Computed values

| compound | case | theory | remark | binding energy (positive if bound) relative to interstitial F 4.9 Å into the GaN (Fermi level at mid-gap of GaN) [eV] | binding energy (positive if bound) relative to interstitial F 4.9 Å into the GaN (Fermi level at the CBM of GaN) [eV] |
|---|---|---|---|---|---|
| V_N–F complex near the SiO2/polar GaN interface | 5.9 Å into the GaN from interface 2, the N face, (000-1), of GaN against SiO2 | HSE06 hybrid DFT | one site in one model; not checked against measurements | 4.70 | 2.24 |